Simulation summary

HSE06 predicts that Sn2Te3 (space group P1) has a V/N of 33.6 Å³/atom. BEEF-vdW predicts that Ag2ZnSnS2Te2 (space group Ama2, #40) has a D(E) averaged from about 0.4 eV below to about 0.4 eV above EF of 0.356 states/eV per atom. r2SCAN+D3(BJ) predicts that C4H5N3Se5 (space group P-1) has an incompressibility of 8 GPa. HSE06 predicts that Ti3VC2P2 (space group P-3m1, #164) (remark: doubtful: it includes the strain energy of another functional's geometry) has a total energy with respect to the P3m1-ordered phase of 0.776 meV/atom.